DFT results

With DFT-LDA, we obtain for a freestanding sheet of HfSSe (#12) (3 layers) an ionisation energy of 6.0 eV.
With DFT (r2SCAN), we obtain for the point defect S_Se (3-fold site) in a sheet of Bi2Se2Te (12.5% S) (remark: doubtful) an ionisation energy of 5.7 eV.
Calculations on a freestanding sheet of HfZr2S3Se3 (#8) (1 layer) with r2SCAN+D3(BJ) (remark: doubtful) yield an ionisation energy of 6.1 eV.
With DFT (r2SCAN), we obtain for the (100) Ni7Al surface (#139) (3.5 Å film) a magnetic moment per atom of 0.6 μ_B/atom.